Crystal; Symmetry; Method; Crystallographic density Dx [g/cm³]; Formation energy with respect to competing phases [meV/atom]; Energy of cohesion [eV atom⁻¹]; Total density of states (TDOS) at EF [per eV per atom]
Heusler Pd2TiSn; Fm-3m, #225; DFT (r2SCAN); 9.53; 25; 4.64; 0.57